## wurtzite BeO, complex formed by H at an interstitial site and a substitutional B impurity at the Be site, charge state -4, C1 symmetry
RPBE at r2SCAN's lattice results
remark: the structure may be metastable in r2SCAN
bond length B-H (at the defect): 1.163 Å